First-principles data

r2SCAN gives ScSi<sub>3</sub> [Cmcm, No. 63] an enthalpy of formation of -0.27 eV atom⁻¹. r2SCAN gives ordered Hf<sub>0.5</sub>Zr<sub>0.5</sub>Co<sub>2</sub>Si [P3m1, No. 156] a bulk modulus of 216 GPa.